## ordered Rb$_{0.5}$Cs$_{0.5}$CdAs (space group P$\bar{3}$m1)
PBEsol results
bulk modulus: 28 GPa

## Tl2SnSTe2 (space group P3m1)
HSE06 results
cell volume per atom: 30.5 Å³ per atom

## Zr$_{4}$NiCu (space group I422)
PBEsol results
formation enthalpy: -0.24 eV per atom

## CuSi$_{2}$P$_{3}$ (space group Imm2), -2% biaxial strain parallel to (100)
r²SCAN results
lowest zone-center optical phonon frequency (negative if imaginary): 88.94 cm^-1
average κ$_{L}$ at 300 K: 35.13 W/(m K)
average lattice thermal conductivity of the isotopically pure crystal at 300 K: 35.77 W/(m K)

## chalcopyrite CuBSe$_{2}$, +1.5% biaxial strain in (001), no Poisson relaxation
r²SCAN results
ΔE vs. the undeformed cell: 4.997 meV/atom
mean in-plane stress σ$_{∥}$ (positive = tensile): 3.051 GPa

## VNi2Ag (space group P4/mmm), on the lattice of VPd2Ag
r²SCAN results
lowest zone-center optical phonon frequency (negative if imaginary): 51.84 cm^-1

## ZrO$_{2}$ (space group C2/m), lattice parameters set to SnO$_{2}$ values
HSE06+BSE results
E$_{B}$ of the lowest-lying direct exciton: 0.793 eV
spectral position of the lowest-energy bright exciton: 5.288 eV
index of refraction at 589 nm (excitons included): 2.057
expt.: unstrained ZrO2 (phase not stated): refractive index 2.2 (mean index)

## Zn$_{2}$GaPN$_{4}$ (space group I$\bar{4}$), +3% biaxial strain parallel to (001)
PBEsol+U results
ΔE vs. the undeformed cell: 13.35 meV/atom
mean in-plane stress σ$_{∥}$ (positive = tensile): 6.899 GPa